First-principles data

InRbTe (space group No. 63), constrained to the KInTe lattice by PBEsol → electronic density of states near the Fermi level (within about 0.2 eV) 0.059 states/eV per atom
Ag4SrGe3 (space group No. 123) by M06-SX → electronic density of states near the Fermi level (within about 0.2 eV) 0.272 states/eV per atom
CoPdGe2Si2 (space group R-3m) by LDA → electronic density of states near the Fermi level (within about 0.2 eV) 0.266 states/eV per atom
Ta2Se (space group No. 129), -3% biaxial strain in (001), no Poisson relaxation by BEEF-vdW → electronic density of states near the Fermi level (within about 0.2 eV) 0.754 states/eV per atom, energy relative to the unstrained structure 37.28 meV atom⁻¹, average in-plane stress (tensile positive) -10.57 GPa
PdMn (space group No. 123), biaxially strained by +1% in the (001) plane by EV93 (remark: not the ground state) → electronic density of states near the Fermi level (within about 0.2 eV) 0.386 states/eV per atom, Fermi velocity averaged over the Fermi surface 6.482 10⁵ m/s, spin polarization P close to the Fermi level -34.59 %, maximum site-projected spin moment 3.963 Bohr magnetons; vs lab value: unstrained PdMn (CuAuI type, P4/mmm): ordered moment = 4.4 μB (for Mn, 298 K, neutron diffraction)
CeMn3B2 (space group P6/mmm) by LDA → electronic density of states near the Fermi level (within about 0.2 eV) 1.126 states/eV per atom, spin polarization P close to the Fermi level -55.63 %, maximum site-projected spin moment 1.301 Bohr magnetons
GaNiHf4N2 (space group No. 187) by WC → electronic density of states near the Fermi level (within about 0.2 eV) 0.598 states/eV per atom
SnIn2Sr3Ge (space group No. 44) by BEEF-vdW → electronic density of states near the Fermi level (within about 0.2 eV) 0.302 states/eV per atom
Ni4Pd4Fe (space group No. 12), +2% biaxial strain in (100), no Poisson relaxation by r2SCAN → electronic density of states near the Fermi level (within about 0.2 eV) 0.908 states/eV per atom, spin polarization P close to the Fermi level -76.05 %, maximum site-projected spin moment 3.499 Bohr magnetons, energy relative to the unstrained structure 13.27 meV atom⁻¹, average in-plane stress (tensile positive) 7.862 GPa
FeZrYGe2 (space group No. 12) by r2SCAN+rVV10 → electronic density of states near the Fermi level (within about 0.2 eV) 0.625 states/eV per atom
Mo2Se (space group No. 164) by r2SCAN → electronic density of states near the Fermi level (within about 0.2 eV) 0.783 states/eV per atom
CrK2Se2 (space group No. 72) by r2SCAN+rVV10 (remark: not the ground state) → electronic density of states near the Fermi level (within about 0.2 eV) 0.371 states/eV per atom, spin polarization P close to the Fermi level 100 %, maximum site-projected spin moment 3.653 Bohr magnetons